DFT results

TlAlTe2 [I4/mcm] by r2SCAN+rVV10 -> in-plane (ab) hole effective mass 0.36 m_0, c-axis hole effective mass 4.3 m_0
Ac2BiHO [I-4m2] by HSE06 -> computed minimum direct band gap 0.18 eV, computed band gap including spin-orbit coupling 0.00 eV
RbTlAgCl3 [P21/m] by r2SCAN+rVV10 -> formation energy -1.34 eV atom⁻¹
Tl2Sn2S5 [C2/c] by r2SCAN+rVV10 -> formation energy -0.51 eV atom⁻¹
HfTi2C [R-3m] by r2SCAN -> λ_dip (reflectance) 520 nm, reflectance at the dip 39 %
CaRh2Cu4 [I4/mmm] by r2SCAN -> elastic constant C11 186 GPa, elastic constant C12 121 GPa, elastic constant C13 95.6 GPa, elastic constant C33 258 GPa, elastic constant C44 46.8 GPa, elastic constant C66 76.7 GPa
ZnGa3Al2 [P-1] by r2SCAN -> real part of the relative permittivity at 633 nm -38, imaginary permittivity ε″ at 633 nm 34
SrCuAgSb2 [I-4m2] by r2SCAN+rVV10 -> σ_abs/V for a small spherical nanoparticle in water at λ = 400–700 nm 12 μm²/μm³, σ_abs/V for a small spherical nanoparticle in water at λ = 700–1350 nm 5.5 μm²/μm³
Sc3Zn4Ge4 [C2/m] by r2SCAN -> average interband dielectric loss factor ε″ over the 800–2500 nm band 38
IO2 [P21/c] by r2SCAN+rVV10 -> average QTAIM atomic volume of I 19.3 Å3, average QTAIM atomic volume of O 14.1 Å3
PaCl3 [Cmcm] by r2SCAN+rVV10 -> c-axis electron effective mass 0.63 m_0
Mg2Rh3Sn [Cmmm] by r2SCAN -> color coordinate L* 78, redness (a*) 1, CIELAB b* (+ yellow, − blue) 0.00, metric chroma C*_ab 1
TaRhPt2 [Amm2] by r2SCAN -> imaginary part of the dielectric constant due to interband transitions at 3 eV 31, imaginary part of the dielectric constant due to interband transitions at 5 eV 11
K4BeP2 [R-3m] by r2SCAN+rVV10 -> average QTAIM charge of K 0.75 e, average QTAIM charge of Be 1.50 e, average QTAIM charge of P -2.25 e
Hf2FeP [P21/m] by r2SCAN -> average QTAIM atomic volume of Hf 14.4 Å3, average QTAIM atomic volume of Fe 17.3 Å3, average QTAIM atomic volume of P 19.7 Å3
InSb3 [Cmcm] by r2SCAN+rVV10 -> shortest Sb–Sb distance 2.86 Å, nearest-neighbour bond length d(In–Sb) 2.98 Å
SrRhIrAs2 [I-4m2] by r2SCAN -> ħω_p (intraband, unscreened) 4.26 eV, smallest principal Drude plasma energy ħω_p 4.12 eV, lowest-energy plasmon 15.66 eV, solar absorptance α_s (opaque) 51 %, VLT (10 nm film) 36 %, hyperbolic bandwidth 0.00 eV
BaNiIrSi2 [I-4m2] by r2SCAN -> EFG V_zz (Ba) -10.1 ×10²¹ V/m², η_Q(Ba) 0.00, Ba NQCC (absolute value) 57.9 MHz, Ba NQR frequency ν_NQR (highest line) 28.9 MHz, EFG V_zz (Ni) -0.69 ×10²¹ V/m², η_Q(Ni) 0.00
MgCr2Ge4O12 [C2] by r2SCAN+U -> volume dependence of the magnetic moment, ∂ln m/∂ln V 0.10, bulk modulus under hydrostatic loading 116 GPa
YScPt2Ga2 [P-3m1] by r2SCAN -> reflectance (λ = 450 nm) 41 %, reflectance (λ = 550 nm) 39 %, reflectance (λ = 633 nm) 43 %, reflectance (λ = 650 nm) 45 %
La3NiZn2 [Pnma] by r2SCAN -> formation energy -0.30 eV atom⁻¹
Ac2RuO6 [P21/c] by r2SCAN -> formation energy -2.54 eV atom⁻¹
LiHgUCl6 [P312] by r2SCAN+rVV10 -> nearest-neighbour bond length d(U–Cl) 2.53 Å, nearest-neighbour bond length d(Li–Cl) 2.56 Å, nearest-neighbour bond length d(Hg–Cl) 3.48 Å
NaCuCl3 [P-1] by r2SCAN+rVV10 -> formation energy -1.30 eV atom⁻¹
TaPd6Au5 [Cmmm] by r2SCAN -> average QTAIM charge of Ta 1.74 e, average QTAIM charge of Pd -0.11 e, average QTAIM charge of Au -0.22 e
Y10Bi3Sb3 [P-62m] by r2SCAN+rVV10 -> density of states at the Fermi level 0.59 per eV per atom
RuO(PO4) [C2/c] by r2SCAN shifted to the HSE06 gap -> computed absorption onset relative to the band gap 0.01 eV, direct absorption onset at α = 10 μm⁻¹ 2.09 eV, ideal solar cell efficiency for a 0.5 μm thick absorber with direct absorption only 26.4 %
NpRh2Ge2 [I4/mmm] by r2SCAN -> average QTAIM charge of Np 1.53 e, average QTAIM charge of Rh -0.63 e, average QTAIM charge of Ge -0.14 e
Sc2AuAl3 [R-3m] by r2SCAN -> volume dependence of the magnetic moment, ∂ln m/∂ln V 0.53, bulk modulus under hydrostatic loading 107 GPa
Sc4WRu5 [P4/mmm] by r2SCAN -> volume 16.0 A^3/atom
LaGaN [Cmcm] by r2SCAN -> color coordinate L* 63, redness (a*) 10, CIELAB b* (+ yellow, − blue) 5, metric chroma C*_ab 11
PuP2ClO8 [C2/m] by r2SCAN -> formation energy -2.16 eV atom⁻¹